Calculated properties

1. TiNb$_{2}$Ru intermetallic (F$\bar{4}$3m), at 9 GPa: N12 mean density of states in a window of roughly ±0.2 eV centred on E$_{F}$ 0.958 states/eV per atom, average Fermi velocity 4.375 10⁵ m/s
2. hafnium platinum oxide HfPtO$_{4}$ (I4$_{1}$md): DFT-PBEsol electron band mass 0.99 mₑ
3. YHfAl (P4/nmm): DFT (r2SCAN) E$_{f}$ -0.28 eV per atom
4. TaVCu$_{6}$Zn$_{4}$ intermetallic (I4/mmm), at 10 GPa: AM05 mean density of states in a window of roughly ±0.4 eV centred on E$_{F}$ 0.470 states/eV per atom